## the gas-phase dissociation PHCl2 → PCl2 + H
B2GP-PLYP-D3(BJ)//ωB97X-D3(BJ) results
remark: not checked against measurements
bond dissociation energy at 0 K: 2.95 eV

## Si3N4 (amorphous), reaction Si-N + H2S → Si-SH + H-N of one molecule with one Si-N bond, local geometry of one bond selected for a low transition state: length 1.82 Å, Si–N–Si angles involving it 90° and 134°, 4 N nearest neighbours at the attacked Si, 3 Si at the leaving N
PBE0-D3(BJ) on r²SCAN+rVV10 geometries results
remark: a learned potential made the glass
calculated gap of the cell at Γ (before the molecule comes): 5.17 eV
calculated gap of the cell at Γ (in the product): 5.25 eV

## gas-phase reaction InMe2(NMe2) → InHMe2 + MeN=CH2
r²SCAN-D4//PBE0-D3(BJ) results
remark: not checked against measurements
reaction enthalpy at 298 K: 117.6 kJ/mol

## wurtzite AlN in P63mc, interstitial N, charge +2, spin 1/2, about C1 symmetry, nucleus: Al with 4 N at 1.82 to 1.93 Å, 1.93 Å from the atom with the most spin
PBEsol on HSE06 geometries results
remark: the isotropic part lacks core polarization
isotropic ²⁷Al hyperfine coupling a: 12.3 MHz
axial ²⁷Al hyperfine coupling b (A∥ = a + 2b): 3.36 MHz